amorphous oxide of In and Zn in the atomic ratio 1:5, H atom (neighbours Zn at 1.60 Å (which has 2 O), In at 1.92 Å (4 O); nearest O at 2.43 and 2.47 Å) at an O vacancy holding two H (charge 0; as two H on metals; the missing O was bonded to 2 In and 2 Zn; nearest metals Zn at 1.9 Å, In at 2.2 Å, In at 2.5 Å, Zn at 2.7 Å and Zn at 3.6 Å)
functional: LAK on r2SCAN geometries
remark: such values missed their lab check, which had only other elements; a learned potential made the glass
²H C_Q: 0.063 MHz
electric field gradient asymmetry parameter: 0.45

amorphous In-Zn oxide (In:Zn = 1:3), H atom (of a hydroxyl; nearest O at 0.977 and 1.93 Å; its O has Zn at 2.03 Å (which has 5 O), Zn at 2.19 Å (3 O), Zn at 2.19 Å (5 O)) at interstitial H (charge -1; as a hydroxyl; nearest metals Zn at 2.5 Å, Zn at 2.6 Å, Zn at 2.7 Å, Zn at 2.7 Å and Zn at 2.8 Å)
functional: LAK on r2SCAN geometries
remark: such values missed their lab check, which had only other elements; a learned potential made the glass; it may ionize in a larger cell; metals trap two of the electrons, and in HSE06 such forms are almost never as stable as charge +1; includes a lasting rearrangement of the glass
²H C_Q: 0.257 MHz
electric field gradient asymmetry parameter: 0.05

In-Ga-Zn oxide (amorphous, 2:1:2 metal atomic ratio), H atom (of a hydroxyl; nearest O at 0.975 and 2.15 Å; its O has Ga at 1.86 Å (which has 4 O), Zn at 2.00 Å (4 O)) at interstitial H (charge +1; as a hydroxyl; nearest metals Ga at 2.4 Å, Zn at 2.4 Å, Ga at 2.9 Å, Zn at 3.0 Å and In at 3.3 Å)
functional: r2SCAN meta-GGA
remark: such values missed their lab check, which had only other elements; a learned potential made the glass
²H C_Q: 0.269 MHz
electric field gradient asymmetry parameter: 0.07

amorphous oxide of Ga and Zn in the atomic ratio 1:2, H atom (neighbours Zn at 1.60 Å (which has 3 O), Zn at 1.78 Å (2 O); nearest O at 2.85 and 2.91 Å) at an O vacancy holding two H (charge 0; as two H on metals; the missing O was bonded to 4 Zn; nearest metals Zn at 1.6 Å, Zn at 1.8 Å, Zn at 2.3 Å, Zn at 2.6 Å and Zn at 3.4 Å)
functional: LAK on r2SCAN geometries
remark: such values missed their lab check, which had only other elements; a learned potential made the glass
²H C_Q: 0.065 MHz
electric field gradient asymmetry parameter: 0.35

In-Ga-Zn oxide (amorphous, 4:1:1 metal atomic ratio), H atom (of a hydroxyl; nearest O at 0.980 and 1.96 Å; its O has Ga at 1.92 Å (which has 5 O), In at 2.08 Å (5 O)) at interstitial H (charge +1; as a hydroxyl; nearest metals Zn at 2.3 Å, Ga at 2.5 Å, In at 2.6 Å, In at 3.4 Å and In at 3.4 Å)
functional: r2SCAN meta-GGA
remark: such values missed their lab check, which had only other elements; a learned potential made the glass; includes a lasting rearrangement of the glass
²H C_Q: 0.244 MHz
electric field gradient asymmetry parameter: 0.09

amorphous oxide of In and Zn in the atomic ratio 1:2, H atom (neighbours Zn at 1.76 Å (which has 4 O), In at 1.91 Å (4 O); nearest O at 2.54 and 2.68 Å) at an O vacancy holding one H (charge -1; as H on metal; the missing O was bonded to 2 In and 2 Zn; nearest metals Zn at 1.9 Å, In at 1.9 Å, Zn at 2.4 Å, In at 2.6 Å and Zn at 3.0 Å)
functional: HSE06 on r2SCAN geometries
remark: such values missed their lab check, which had only other elements; a learned potential made the glass; it may ionize in a larger cell; metals trap two of the electrons, and in HSE06 such forms are almost never as stable as charge +1
²H C_Q: 0.036 MHz
electric field gradient asymmetry parameter: 0.82

In-Ga-Zn oxide (amorphous, 10:1:1 metal atomic ratio), H atom (neighbours Ga at 1.64 Å (which has 3 O), Zn at 1.87 Å (4 O); nearest O at 2.70 and 2.71 Å) at an O vacancy holding two H (charge +2; as one H on metal and a hydroxyl; the missing O was bonded to 2 Ga and 1 Zn; nearest metals Ga at 1.8 Å, Zn at 1.9 Å, Ga at 2.8 Å, Ga at 3.2 Å and In at 3.5 Å)
functional: LAK on r2SCAN geometries
remark: such values missed their lab check, which had only other elements; a learned potential made the glass
²H C_Q: 0.067 MHz
electric field gradient asymmetry parameter: 0.22

amorphous In-Zn oxide (In:Zn = 2:1), H atom (of a hydroxyl; nearest O at 0.975 and 2.02 Å; its O has Zn at 1.96 Å (which has 4 O), In at 2.30 Å (6 O), In at 2.30 Å (5 O)) at interstitial H (charge +1; as a hydroxyl; nearest metals In at 2.6 Å, Zn at 2.6 Å, In at 2.7 Å, In at 2.7 Å and In at 3.0 Å)
functional: r2SCAN meta-GGA
remark: such values missed their lab check, which had only other elements; a learned potential made the glass; includes a lasting rearrangement of the glass
²H C_Q: 0.266 MHz
electric field gradient asymmetry parameter: 0.04

amorphous In-Ga-Zn oxide (In:Ga:Zn = 5:1:6), H atom (of a hydroxyl; nearest O at 0.981 and 1.87 Å; its O has Zn at 2.02 Å (which has 4 O), Zn at 2.04 Å (5 O), In at 2.42 Å (5 O)) at interstitial H (charge -1; as a hydroxyl; nearest metals Zn at 2.3 Å, Zn at 2.6 Å, In at 2.7 Å, In at 2.9 Å and In at 2.9 Å)
functional: r2SCAN meta-GGA
remark: such values missed their lab check, which had only other elements; a learned potential made the glass; it may ionize in a larger cell; metals trap two of the electrons, and in HSE06 such forms are almost never as stable as charge +1; includes a lasting rearrangement of the glass
²H C_Q: 0.247 MHz
electric field gradient asymmetry parameter: 0.07

amorphous oxide of In and Zn in the atomic ratio 5:1, H atom (neighbours Zn at 1.76 Å (which has 4 O), In at 2.01 Å (4 O); nearest O at 2.63 and 2.80 Å) at interstitial H (charge -1; as H on metal; nearest metals Zn at 1.8 Å, In at 2.0 Å, In at 3.3 Å, In at 3.3 Å and In at 3.4 Å)
functional: HSE06 on r2SCAN geometries
remark: such values missed their lab check, which had only other elements; a learned potential made the glass; usually not the lowest form at this charge
²H C_Q: 0.050 MHz
electric field gradient asymmetry parameter: 0.30

amorphous oxide of In and Ga in the atomic ratio 1:5, H atom (neighbours Ga at 1.56 Å (which has 3 O), In at 2.29 Å (5 O); nearest O at 2.69 and 2.73 Å) at an O vacancy holding one H (charge +1; as H on metal; the missing O was bonded to 1 In and 2 Ga; nearest metals Ga at 1.8 Å, In at 2.3 Å, Ga at 3.0 Å, Ga at 3.6 Å and Ga at 3.7 Å)
functional: LAK on r2SCAN geometries
remark: such values missed their lab check, which had only other elements; a learned potential made the glass; includes a lasting rearrangement of the glass
²H C_Q: 0.084 MHz
electric field gradient asymmetry parameter: 0.13

amorphous oxide of Ga and Zn in the atomic ratio 5:1, H atom (neighbours Zn at 1.72 Å (which has 4 O), Ga at 1.79 Å (4 O); nearest O at 2.42 and 2.54 Å) at an O vacancy holding one H (charge -1; as H on metal; the missing O was bonded to 2 Ga and 1 Zn; nearest metals Ga at 1.6 Å, Ga at 1.6 Å, Zn at 2.3 Å, Ga at 2.9 Å and Ga at 3.1 Å)
functional: LAK on r2SCAN geometries
remark: such values missed their lab check, which had only other elements; a learned potential made the glass; metals trap two of the electrons
²H C_Q: -0.039 MHz
electric field gradient asymmetry parameter: 0.43